Calculated properties

| formula | system | method | remark | result |
|---|---|---|---|---|
| an isolated pair of neutral Sc and Cu atoms | lowest electronic state found, head-on collision, by centre-of-mass energy | scalar-relativistic ωB97M-V | not checked against measurements | distance of closest approach (at 1000 eV) 0.514 Å; distance of closest approach (at 3000 eV) 0.3488 Å |
| CF3 adsorbed on silicon (100)-(2×1) terminated with one H per dimer atom | coverage 0.85 per nm², reacted: split into CF2 (on Si) and F (on Si), 1 C-F bond opened | r2SCAN+rVV10 | not checked against measurements; other products may be lower | reactive adsorption energy from the gas (negative if exothermic) -1.66 eV |